{"formula": "CsRb₅Au₂Br₄", "sg": "#12", "case": "(001) biaxial strain, ε = -1%", "xc": "optB88-vdW", "calculated smallest direct gap [eV]": 3.290}